| crystal | space group | system | method | remark | result |
|---|---|---|---|---|---|
| monoclinic HfO2 | P21/c | La on Hf's site next to S on O's site, charge 0, spin 1/2, on the O site with 3 Hf at a mean 2.08 Å, about C1 symmetry, nucleus: S with 2 O at 2.32 to 2.55 Å, 3 Hf at 2.45 to 2.74 Å and 1 La at 2.94 Å, part of the defect and with the most spin | r2SCAN on HSE06 geometries | this charge is never the stable one | e²Qq/h of ³³S -28.5 MHz; net unpaired spin inside the atomic Voronoi polyhedron 0.532 electrons |
| alpha-quartz SiO2 | P3221 | N on O's site next to S on O's site, charge 0, spin 1/2, about C1 symmetry, nucleus: S with 2 Si at 2.09 Å, part of the defect, 2.78 Å from the atom with the most spin | HSE06 | - | e²Qq/h of ³³S -16.9 MHz; ηQ 0.80; net unpaired spin inside the atomic Voronoi polyhedron 0.155 electrons; spin-up minus spin-down s occupation in the atom's PAW sphere 0.008 electrons; p-projected spin magnetization within the atom's PAW sphere 0.102 electrons; d-orbital spin population in the atom's PAW sphere 0.002 electrons |
| aluminum nitride (AlN) | - | sulfur–lithium complex (SN–LiAl), charge 0, spin 1/2, about Cs symmetry, nucleus: S with 1 Li at 2.17 Å and 3 Al at 2.19 to 2.26 Å, part of the defect, 3.12 Å from the atom with the most spin | HSE06 | - | e²Qq/h of ³³S 6.18 MHz; ηQ 0.54; net unpaired spin inside the atomic Voronoi polyhedron 0.040 electrons; spin-up minus spin-down s occupation in the atom's PAW sphere 0.003 electrons; p-projected spin magnetization within the atom's PAW sphere 0.028 electrons; d-orbital spin population in the atom's PAW sphere 0.001 electrons |
| β-Ga2O3 | C2/m | In on Ga's site next to S on O's site, charge +1, spin 1/2, on the O site with 3 Ga at a mean 1.91 Å and the Ga site with 6 O at a mean 2.00 Å, about C1 symmetry, nucleus: S with 2 Ga at 2.23 to 2.34 Å, 1 O at 2.39 Å and 1 In at 2.53 Å, part of the defect and with the most spin | HSE06 | this charge is never the stable one | e²Qq/h of ³³S -29.2 MHz; ηQ 0.43; net unpaired spin inside the atomic Voronoi polyhedron 0.473 electrons; spin-up minus spin-down s occupation in the atom's PAW sphere 0.027 electrons; p-projected spin magnetization within the atom's PAW sphere 0.300 electrons; d-orbital spin population in the atom's PAW sphere 0.002 electrons |